DFT-HSE06 run on Pt6CuSb (space group Fm-3m), indium substituting for antimony, substituted fraction x = 1/4 (remark: doubtful) finished: substitution energy = -0.57 eV
vdW-DF-C09 run on La5Ga2 (space group C2/c), indium substituting for gallium, substituted fraction x = 1/8 (remark: doubtful: it includes the strain energy of another functional's geometry) finished: substitution energy = 0.27 eV
PET-OMAD-S (machine-learned potential) run on Na5GaGe2 (space group P21/m), cadmium substituting for gallium, substituted fraction x = 1/4 finished: substitution energy = 0.42 eV
r²SCAN-L run on TiCr2 (space group Fd-3m), vanadium substituting for chromium, substituted fraction x = 1/16 (remark: doubtful: it includes the strain energy of another functional's geometry) finished: substitution energy = 0.06 eV
DFT-r2SCAN run on zinc-blende InAs (space group F-43m), silicon substituting for arsenic, substituted fraction x = 1/16 finished: substitution energy = 1.68 eV
OFR2 run on Sc3AsTe (space group P21/m), indium substituting for scandium (12-fold site), substituted fraction x = 1/18 (remark: doubtful: it includes the strain energy of another functional's geometry) finished: substitution energy = 0.67 eV
DFT-r2SCAN run on ordered Sr0.5Ca0.5Ni2Sn (space group P-6m2), indium substituting for tin, substituted fraction x = 1/8 finished: substitution energy = 0.55 eV
DFT-r2SCAN run on LaAl3O6 (space group C2/c), strontium substituting for lanthanum, substituted fraction x = 1/4 finished: substitution energy = 4.05 eV